- NaCrSi2O6 pyroxene: HSE c33 303 GPa, c44 76.0 GPa, c66 102 GPa